DFT results

chlorine-assisted abstraction HCOOH* + Cl* → HCOO* + HCl* on Mo(110) precovered with 5.3 Cl per nm², slab cell with a surface area of 1.12 nm² by harmonic transition-state theory on RPBE//rev-vdW-DF2 (remark: the layer rearranges into a higher form than its reference, and a lower one may exist; only an estimate, as no saddle converged) -> common logarithm of the rate constant of the forward reaction in s⁻¹ per site, at 200 °C and unit coverages 4.1, common logarithm of the rate constant of the forward reaction in s⁻¹ per site, at 300 °C and unit coverages 5.7, common logarithm of the rate constant of the forward reaction in s⁻¹ per site, at 400 °C and unit coverages 6.8
decomposition of surface-bound RuO3 to surface-bound RuO2 and oxygen adatom on Ru(0001) by harmonic transition-state theory on RPBE//rev-vdW-DF2 (remark: the saddle has no imaginary mode on a rigid slab) -> log₁₀ of the forward rate constant k_f (s⁻¹) at 200 °C 7.8, log₁₀ of the forward rate constant k_f (s⁻¹) at 300 °C 8.7, log₁₀ of the forward rate constant k_f (s⁻¹) at 400 °C 9.3, log10 of the site-normalized backward rate constant in s⁻¹ at unit coverages, 300 °C 5.5, log10 of the reaction probability per gas-surface collision at 300 °C 0.0
cyclo[C(O)CCHCHCCHCHCH2]_ad → CCHCHCCHCHCH2CO_ad on the (211) surface of Rh by harmonic transition-state theory on rev-vdW-DF2 (remark: this method missed its lab check on barriers) -> log₁₀ of the forward rate constant k_f (s⁻¹) at 200 °C 10.0, log₁₀ of the forward rate constant k_f (s⁻¹) at 300 °C 10.6, log₁₀ of the forward rate constant k_f (s⁻¹) at 400 °C 11.0, log10 of the reverse rate constant in s⁻¹ at 300 °C 0.8